Calculated properties

When ZrGe (Cmcm) is calculated with DFT-PBE (remark: doubtful), the mean Fermi velocity is 3.935 10⁵ m/s.
We ran r2SCAN+rVV10 on Be₃CoO₄ (Amm2) (remark: not the ground state) and found that its largest spin moment on one atom is 2.389 μB.
We ran r2SCAN+rVV10 on NaAuC₂N₂ (R3̄) (at 7.5 GPa) and found that its volume is 13.9 Å³/atom.
We ran SevenNet-l3i5 (machine-learned potential) on LaHfNO₂ (I2₁2₁2₁) and found that its energy relative to the Pmma structure is -122.8 meV/atom.
We ran DFT-PBE on MoRu (P4/mmm) (remark: without LO-TO splitting) and found that its highest zone-center phonon frequency is 206 cm-1.
Experimentally, AlP (F-43m) at ambient pressure has a band gap of 2.43 eV. When wurtzite AlP (P6₃mc) (at 1.5 GPa) is calculated with GW (G0W0@LDA), the calculated band gap is 2.78 eV.
We ran PET-MAD-S 1.6 (machine-learned potential) on BAlAsSb (P3m1) and found that its shear modulus (Hill average) is 35.37 GPa, its Young's modulus (Hill average) is 90.35 GPa, its elastic constant C11 is 90.67 GPa, its elastic constant C12 is 36.77 GPa, its elastic constant C13 is 51.06 GPa and its elastic constant C33 is 193.4 GPa.
When HfTaNbC3 (P-3m1) (P-3m1 order with 33% unlike pairs) is calculated with vdW-DF-C09, the density of states within about 0.4 eV of the Fermi level is 0.301 states/eV per atom.
We ran r2SCAN+D3(BJ)-ATM on ZrPt₃SSe₇ (P3m1) and found that its calculated band gap is 0.00 eV.
We ran DFT (r2SCAN) on Sr₂ZrSnO₆ (I4/m) (-0.75% biaxial strain in the (001) plane) and found that its lattice constant a is 5.699 Å, its lattice constant c is 8.315 Å, its density is 5.916 g/cm³, its mean distance to the nearest neighbour is 2.167 Å, its shortest distance from O to its first shell of neighbours is 2.047 Å and its longest distance from O to its first shell of neighbours is 2.089 Å.
When Sc2GeSnO7 (Cm) is calculated with vdW-DF-cx, the mean electron effective mass is 0.50 m_e.
We ran DFT-PBE on LaTi₂S₄I (P4/mmm) (remark: without LO-TO splitting) and found that its highest zone-center phonon frequency is 324 cm-1.
When AgB (P6₃/mmc) is calculated with r2SCAN+rVV10, the formation energy is 0.45 eV/atom.
When NbMoS₄ (P6̄m2) (+1.5% uniaxial strain along [11-20], other dimensions held) is calculated with GFN1-xTB (tight binding), the density of states within about 0.2 eV of the Fermi level is 0.754 states/eV per atom, the energy relative to the unstrained cell is 1.632 meV/atom and the uniaxial stress, positive in tension is 1.860 GPa.
When Sr₂RuTaO₆ (P4/mmm) is calculated with DFT-PBEsol, the volume is 12.6 Å³/atom.
We ran DFT (LDA) on Co₂NiSi₆ (P3̄m1) (at 4 GPa) and found that its density of states within about 0.2 eV of the Fermi level is 0.213 states/eV per atom.